First-principles data

Within transition-state theory on rev-vdW-DF2//r2SCAN+rVV10, the etch step (*O)2Si(OH)2 + H2O(g) + H2O(g) → (*O)Si(OH)3 + *OH + H2O(g) (H2O breaking the Si-O back bond, with a second H2O as the proton's relay; once the site has reacted with 1 H2O) on amorphous SiO2 with 1.4 free OH per nm² (at the Si that starts bonded to O at 1.61, O at 1.63, O at 1.63 and O at 1.64 Å, whose 1.61 Å bond breaks, 1.45 nm² cell) (remark: r2SCAN+rVV10 missed its lab check on barriers; a higher saddle may lie on the way; one patch of a glass that a learned potential made; one site of one small amorphous model; the barrier may be largely the molecule's release from another site; the saddle may be that of another motion; the surface is metastable, as it has a lower form) is found to have a base-10 logarithm of the first-order rate constant in s⁻¹ for reaction of the adsorbed reactant at 25 °C of -26.4, a base-10 logarithm of the first-order rate constant in s⁻¹ for reaction of the adsorbed reactant at 250 °C of -9.3 and a base-10 logarithm of the first-order rate constant in s⁻¹ for reaction of the adsorbed reactant at 600 °C of -0.2.

The etch step (*N)2(*NH)SiH + HF(g) + HF(g) → (*N)(*NH)SiHF + *NH + HF(g) (HF breaking the Si-N back bond (to *N), with a second HF as the proton's relay) on β-phase Si3N4(0001) with 6.0 Si-H and 6.0 NH per square nanometre (cell area 1.50 nm²) was studied in transition-state theory on HSE06-D3(BJ)//r2SCAN+rVV10 (remark: r2SCAN+rVV10 missed its lab check on barriers; the products lie above the transition state), where its base-10 logarithm of the first-order rate constant in s⁻¹ for reaction of the adsorbed reactant at 25 °C equals -4.0, its base-10 logarithm of the first-order rate constant in s⁻¹ for reaction of the adsorbed reactant at 250 °C equals 2.9 and its base-10 logarithm of the first-order rate constant in s⁻¹ for reaction of the adsorbed reactant at 600 °C equals 6.6.

The reaction Ge-H* + Si2Cl6 → Ge-Cl* + SiH(SiCl3)Cl2 (ligand's swap with surface hydrogen; SiCl3 = trichlorosilyl) on Ge(100)-(2×1), with one H on each dimer atom (1.28 nm² cell) was studied in transition-state theory on HSE06-D3(BJ)//r2SCAN+rVV10 (remark: not checked against measurements), where its log₁₀ of the first-order rate constant for reaction from the adsorbed state, in s⁻¹, at 300 °C equals 0.9 and its log₁₀ of the first-order rate constant for reaction from the adsorbed state, in s⁻¹, at 400 °C equals 2.7.

The reaction PH2* → PH* + H* (decomposition of an adsorbed fragment; the group's H moves to a surface Si atom that is three or more bonds from its site, and its P atom bonds to a surface Si atom that is bonded to its site) at two neighbouring rebonded atoms at a step's foot (Si-PH2 and Si-H) on otherwise uncovered (2×1) Si(001) with SB steps in the rebonded configuration (4.73 nm² supercell) was studied in transition-state theory on HSE06-D3(BJ)//r2SCAN+rVV10 (remark: r2SCAN+rVV10 missed its lab check on barriers; a bare dimer is flat rather than buckled in some state; a spin crossing wasn't calculated; the steps were kept buckled, though a level form with spins is lower in some methods), where its log10(k/s⁻¹) at 400 °C equals 3.4, its log10(k/s⁻¹) at 600 °C equals 5.6, its log10(k/s⁻¹) at 800 °C equals 6.9 and its log10(k/s⁻¹) at 1000 °C equals 7.9.